First-principles data

* a-InGaZnO4 at a low density of 4.75 g/cm³, O atom (bonded to 1 In, 1 Ga and 1 Zn; 2.71 Å from the defect) at an O vacancy (charge +2; the missing O was bonded to 1 In, 1 Ga and 1 Zn; nearest metals Zn at 2.3 Å, In at 3.3 Å, Ga at 3.3 Å and In at 3.6 Å): r2SCAN (remark: such values missed their lab check; a learned potential made the glass) nuclear quadrupole coupling constant C_Q of ¹⁷O 4.98 MHz, quadrupole asymmetry parameter η 0.13